Calculated properties

[r²SCAN with spin–orbit coupling] monoclinic Re4Si7 (space group Cm) (remark: The undoped crystal's own electrons and holes change the coefficient by 10 μV/K or more up to 10¹⁹ per cm³ at 300 K, up to 10²⁰ at 600 K and up to 10²⁰ at 900 K, and the second set's often at heavier doping and lower temperature too. Those values, of which some even have their sign reversed, hang on the overlap, and on giving electrons and holes the same relaxation time. HSE06 gives these bands a gap of 0.25 eV): undoped Seebeck coefficient with scattering by density of states (300 K) = 16 μV/K, undoped Seebeck coefficient with scattering by density of states (600 K) = 17 μV/K, undoped Seebeck coefficient with scattering by density of states (900 K) = 25 μV/K
[HSE06 with spin–orbit coupling] monoclinic Hg2As3Br (space group C2/c): undoped Seebeck coefficient with scattering by density of states (900 K) = -655 μV/K